DFT results

compound & symmetry & system & theory & remark & volume [Å3/atom] \\
\hline
AlGaInN$_3$ & P$\bar{4}$m2, No. 115 & Pmm2 ordering, 40% unlike pairs & MACE-MPA-0 (machine-learned potential) & doubtful: a label or description may not fit the structure that was computed & 12.6 \\